Calculated properties

crystal & case & method & remark & e33 piezoelectric coefficient [C/m²] & e31 piezoelectric coefficient [C/m²] & e15 piezoelectric coefficient [C/m²] & e31,f piezoelectric coefficient of a substrate-clamped film [C/m²] \\
\hline
wz-AlN:Be,Ge with 12.5% Be and 12.5% Ge as percentages of all cation sites & zero pressure, one Al$_{36}$Be$_6$Ge$_6$N$_{48}$ SQS, single-domain state & DFT-LDA & not checked against measurements & 1.45 & -0.58 & -0.33 & -1.00 \\
wurtzite Al0.75Sc0.25N with Si on 2.08% of the cation sites and C on 2.08% of the anion sites & stress-free, one quasi-random Al35Sc12SiCN47 cell, single domain & DFT-LDA & not checked against measurements & 2.57 & -0.80 & -0.29 & -2.34 \\
wurtzite-type Al$_{0.67}$Sc$_{0.33}$N with boron substituted on 4.17% of the cation sites & zero pressure, one Al$_{30}$Sc$_{16}$B$_2$N$_{48}$ SQS, single-domain state & DFT-LDA & not checked against measurements & 3.13 & -0.85 & -0.24 & -3.19 \\
wz-AlN:Li,Ta with 8.33% Li and 8.33% Ta as percentages of all cation sites & zero pressure, one Al$_{40}$Li$_4$Ta$_4$N$_{48}$ SQS, single-domain state & r2SCAN meta-GGA & not checked against measurements & 2.07 & -0.61 & -0.24 & -1.50 \\